Computed values

At the HSE06 on r2SCAN+rVV10 geometries level, layered hexagonal (held flat) Al0.67Sc0.33N with Be on 2.08% of the cation sites and O on 2.08% of the anion sites (stress-free, one quasi-random Al31Sc16BeN47O cell) (remark: not checked against measurements) shows a relative energy (wurtzite phase = 0) of 81.4 meV per formula unit.

At the r2SCAN meta-GGA level, layered hexagonal (held flat) AlN with Y on 4.17% of the cation sites (stress-free, one quasi-random Al46Y2N48 cell) (remark: not checked against measurements) shows a relative energy (wurtzite phase = 0) of 231.5 meV per formula unit.

According to r2SCAN+rVV10, ZnO, layered hexagonal, buckling suppressed by constraint, cation-site dopants Na (4.17%) and Sc (4.17%) (zero pressure, one Zn₄₄Na₂Sc₂O₄₈ SQS) (remark: not checked against measurements) has a relative energy (wurtzite phase = 0) of 78.2 meV per formula unit.

At the r2SCAN meta-GGA level, Ca-doped rocksalt Al₀.₆₇Sc₀.₃₃N with 6.25% cation substitution and charge-compensating vacancies on 2.08% of the nitrogen sites (zero pressure, one Al₂₉Sc₁₆Ca₃N₄₇ SQS) (remark: the same calculation in r2SCAN+rVV10 missed its lab check) shows a relative energy (wurtzite phase = 0) of 140.1 meV per formula unit.